Ti5Si3 (space group P63/mcm, no. 193), 0.2 at.% excess Si by RPBE + dilute-defect thermodynamics (remark: the same calculation in r2SCAN missed its lab check on diffusion in compounds; a lower path may exist) => Q_eff ∥ c (300 °C, Si antisite-vacancy pair, formation + migration) 4.08 eV